Calculated properties

1. Sc5Rh4Cu (P4/mmm): r2SCAN meta-GGA shear modulus 60.3 GPa, elastic modulus 158 GPa, negative ratio of transverse to axial strain 0.31, density 6.98 g/cm^3, bulk modulus B 136 GPa, Ranganathan–Ostoja-Starzewski anisotropy index 0.09